Computed values

Al2Pd2ZrMg [P-3m1]; r²SCAN; spectral extent of optical hyperbolicity 0.00 eV; average interband contribution to Im(ε) in the 800–2500 nm range 25
SnTiHf [P-62m]; r²SCAN; spectral extent of optical hyperbolicity 0.00 eV; average interband contribution to Im(ε) in the 800–2500 nm range 34
Pt2Y4O [P21/m]; r²SCAN; spectral extent of optical hyperbolicity 0.00 eV; average interband contribution to Im(ε) in the 800–2500 nm range 34
Ti3CSe [Cmcm]; r²SCAN; spectral extent of optical hyperbolicity 0.00 eV; average interband contribution to Im(ε) in the 800–2500 nm range 46
La3AuN [Cmcm]; r²SCAN+rVV10; spectral extent of optical hyperbolicity 0.00 eV; average interband contribution to Im(ε) in the 800–2500 nm range 31
Al3Zn5Y2 [P-4m2]; r²SCAN; spectral extent of optical hyperbolicity 0.00 eV; average interband contribution to Im(ε) in the 800–2500 nm range 27
Zn5Ir2La [Immm]; r²SCAN; spectral extent of optical hyperbolicity 0.00 eV; average interband contribution to Im(ε) in the 800–2500 nm range 50
Al2Ag9Ba3 [Immm]; r²SCAN; spectral extent of optical hyperbolicity 0.00 eV; average interband contribution to Im(ε) in the 800–2500 nm range 35
Y2Ag2In [P4/mbm]; r²SCAN; spectral extent of optical hyperbolicity 0.00 eV; average interband contribution to Im(ε) in the 800–2500 nm range 28
InZnCo [Pmmm]; r²SCAN; spectral extent of optical hyperbolicity 0.00 eV; average interband contribution to Im(ε) in the 800–2500 nm range 39
MnRh3Zn4 [P4/mmm]; r²SCAN; spectral extent of optical hyperbolicity 0.00 eV; average interband contribution to Im(ε) in the 800–2500 nm range 29
La2Ag3Al [Fmmm]; r²SCAN; spectral extent of optical hyperbolicity 0.00 eV; average interband contribution to Im(ε) in the 800–2500 nm range 37
TbPtGa [Pnma]; r²SCAN; spectral extent of optical hyperbolicity 0.00 eV; average interband contribution to Im(ε) in the 800–2500 nm range 41
La2AsO2 [I4/mmm]; r²SCAN; spectral extent of optical hyperbolicity 1.56 eV; average interband contribution to Im(ε) in the 800–2500 nm range 0.38
TiHfCSb [P-3m1]; r²SCAN; spectral extent of optical hyperbolicity 0.00 eV; average interband contribution to Im(ε) in the 800–2500 nm range 33
Au2Nb3 [I4/mmm]; r²SCAN; spectral extent of optical hyperbolicity 0.00 eV; average interband contribution to Im(ε) in the 800–2500 nm range 44